Computed values

Cu3Si (Pm-3m, #221), (311) facet, 9.7 Å film / DFT (r2SCAN) / γ_surf 1.53 J/m²
HfS3 (P2_1/m, #11), S-site In (site 1 of 3), 8.33% In / r2SCAN+rVV10 / lattice constant a 4.956 Å / b-axis length 3.569 Å / lattice parameter c 10.58 Å / average nearest-neighbor distance at the doped site 3.042 Å / change in cell volume per atom 14.21 %
CsTlCu2Ti2Se6 (Pm) / PET-OMAD-S (machine-learned potential) / enthalpy of mixing ΔH_mix from the P21/m end members TlCuTiSe3 and CsCuTiSe3 8.855 meV/atom
Sc2TiN3 (I4/mmm, #139), N-site B (next to 5 Sc and 1 Ti), 1 in 15 / SCAN+rVV10 / substitutional energy 4.88 eV
NbW6Mo (Cmmm), Cr substituting for W (site 2 of 3), 1 in 24 / DFT-PBEsol / substitutional energy 0.42 eV
Hf2TiSi2 (P4/mbm, #127), (101) facet, 11.3 Å film / DFT (r2SCAN) / electronic DOS in a window of about ±0.2 eV centered on the Fermi energy 0.804 states/eV per atom
Nb2CuC (P6_3/mmc, #194), neutral vacancy on the C sublattice, 32-atom cell / DFT (r2SCAN) / average outward breathing displacement of the defect's nearest neighbours -0.023 Å / largest host-atom relaxation distance 0.330 Å
La2Cu4AlSn3 (C222, #21), Sn-site In (4-fold site), 1 in 9 / r2SCAN+SOC / substitutional energy 0.19 eV